Crystal, Case, Method, Remark, Result
hydroxyl-covered α-Al2O3(0001) surface bearing 15.3 bridging OH groups nm⁻², "reaction O-AlMeCl* + O3 → O-AlCl(OOOMe)* (oxidant's insertion; following O-H* + AlMe2Cl → O-AlMeCl* + CH4; the grafted Al is bonded to one O and two OH of the surface), 1.37 nm² simulation cell", HSE06-D3(BJ)//r2SCAN+rVV10, not checked against measurements; a barrierless path may exist; a higher saddle may lie on the way; its electronic state is in doubt; one determinant describes ozone poorly; the saddle covers only a later part of the step, forward barrier from the beginning of the reaction path 0.20 eV
"hydroxylated monoclinic HfO2(001), with 7.6 bridging OH per nm²", "reaction O-H* + MgCp2 → O-Mg(C5H5)* + CpH (first ligand exchange), 1.06 nm² cell", HSE06-D3(BJ)//r2SCAN+rVV10, r2SCAN+rVV10 missed its lab check on barriers; a higher saddle may lie on the way, activation energy from the adsorbed state 0.39 eV; ETS relative to separated reactants -1.01 eV; reverse barrier from the adsorbed products 0.82 eV
α-cristobalite SiO2(101) with 4.9 single silanols per nm², "reaction O-H* + SnBr4 → O-SnBr3* + HBr (first ligand exchange), 1.63 nm² cell", HSE06-D3(BJ)//r2SCAN+rVV10 with a ωB97M-V cluster correction, r2SCAN+rVV10 missed its lab check on barriers, "activation energy from the adsorbed state 0.97 eV; TS energy relative to isolated reactants 0.24 eV; reverse barrier from the adsorbed products 0.41 eV; overall activation energy (maximum energy increase from any state to any later state, including desorption) 1.04 eV"
(100)-oriented Si0.5Ge0.5 with a 2×1 surface whose dimer atoms each carry one F, "etch step F2(g) → F (on a further Si and a further Ge) + F (on a further Si), with the surface's Si-Ge parted (the first reaction of F2 near the Si-Ge dimer bond of (*GeF)(*Si)2SiF), near the site: one Ge that starts bonded to F at 1.75, Si at 2.40, Si at 2.47 and Ge at 2.44 Å, 1.22 nm² cell", RPBE//r2SCAN+rVV10, r2SCAN+rVV10 missed its lab check on barriers; another bond may react more easily; one random arrangement of the alloy, activation energy from the adsorbed state 0.08 eV; TS energy relative to isolated reactants 0.35 eV; reverse activation energy 5.05 eV; ΔE‡_overall (maximum of Ej − Ei with state j after state i) 0.35 eV
AlN(0001) with three F for every four top Al atoms, "ligand transfer F* + BCl3 → Cl* + BFCl2, which hands Cl to a top Al atom (originally bonded to 3 N and 3 F), in-plane supercell area: 1.33 nm2", HSE06-D3(BJ)//r2SCAN+rVV10, r2SCAN+rVV10 missed its lab check on barriers; a higher saddle may lie on the way; the polar slab has an unscreened field, activation energy from the adsorbed state 0.59 eV; transition state energy with respect to the separated reactants -1.77 eV; reverse barrier from the adsorbed products 0.73 eV
β-Si3N4(0001) with 6.0 NH2 and 6.0 NH per nm², "reaction B-N-H* + AlCl3 → B-N-AlCl2* + HCl (next cycle's ligand exchange; following N-H* + BCl3 → N-BCl2* + HCl and then N-BCl2* + NH3 → N-BCl(NH2)* + HCl and then N-BCl(NH2)* + NH3 → N-B(NH2)2* + HCl; the grafted B is bonded to one NH of the surface), 1.50 nm² cell", RPBE//r2SCAN+rVV10, r2SCAN+rVV10 missed its lab check on barriers, "activation energy from the adsorbed state 0.54 eV; TS energy relative to isolated reactants -0.34 eV; reverse barrier from the adsorbed products 0.05 eV; overall activation energy (maximum energy increase from any state to any later state, including desorption) 0.71 eV"
Y2O3 with an amorphous structure, "reaction Y-O + H2 → Y-H + H-O of one molecule with one Y-O bond, for the bond with the lowest-lying transition state identified", PBE0-D3(BJ) on r2SCAN+rVV10 geometries, "barely checked against measurements; a learned potential made the glass; probably about 0.2 eV too low, to judge by coupled cluster on molecules; the search is unsure in glasses with a metal; the molecule may have easier ways to react; includes the molecule's move from another atom, where it may react more easily", reaction barrier measured from the molecule's most stable state beside the bond 0.08 eV
clean (001) surface of germanium with 2×1 periodicity, "reaction PH2C(CH3)3(g) → PHC(CH3)3* + H* (dissociative adsorption) at neighbouring atoms of two dimers in one row (bare Ge and bare Ge), 2.56 nm² simulation cell", HSE06-D3(BJ)//r2SCAN+rVV10, r2SCAN+rVV10 missed its lab check on barriers, activation energy from the adsorbed state 0.95 eV; ETS relative to separated reactants -0.73 eV; reverse activation energy 0.80 eV
F-covered Si(111) with one adatom bound to each topmost Si, "etch step Cl2(g) → Cl (on a further Si) + Cl (on a further Si), with the surface's Si-Si and Si-Si parted, and Si-F formed (the first reaction of Cl2 near the Si-Si back bond of (*Si)SiF3; once the site has reacted with 2 F2), lateral cell size: 1.15 nm²", RPBE//r2SCAN+rVV10, r2SCAN+rVV10 missed its lab check on barriers; an adsorbed atom starts beneath the surface; another bond may react more easily, activation energy from the adsorbed state 1.74 eV; TS energy relative to isolated reactants 1.89 eV; ΔE‡_overall (maximum of Ej − Ei with state j after state i) 1.89 eV
clean (111) surface of Au, "reaction SiH2Cl2 → SiH2Cl* + Cl* (dissociative adsorption), 1.16 nm² simulation cell", r2SCAN+rVV10, this method missed its lab check on barriers; a lower path may exist, "activation energy from the adsorbed state 1.11 eV; ETS relative to separated reactants 0.60 eV; reverse activation energy 0.76 eV; overall barrier height, largest energy difference between any state and a later, higher one 1.11 eV"
fluorinated β-Ga2O3(010) with 11.6×10¹⁴ F/cm², "ligand transfer F* + TiBr4 → Br* + TiFBr3, which hands Br to a top Ga atom (originally bonded to 3 F and 2 O), in-plane supercell area: 1.37 nm2", r2SCAN+rVV10, "this method missed its lab check on barriers; a higher saddle may lie on the way; the surface is metastable, as it has a lower form", activation energy from the adsorbed state 0.55 eV; transition state energy with respect to the separated reactants -1.02 eV; reverse barrier from the adsorbed products 0.38 eV
otherwise clean InAs(111)B-2×2, "reaction C2H5* → H* + C2H4(g) (β-hydride elimination; the group's β H atom goes to a surface As atom that is bonded to its site) at two atoms of one trimer (As-C2H5 and bare As), 1.92 nm² simulation cell", r2SCAN+rVV10, not checked against measurements; a higher saddle may lie on the way; other bonds change too; the forward barrier counts from a state in which a bond has already changed; the saddle covers only part of the step; the surface rearranged as it relaxed, forward barrier from the beginning of the reaction path 1.76 eV; reverse barrier from the adsorbed products 0.57 eV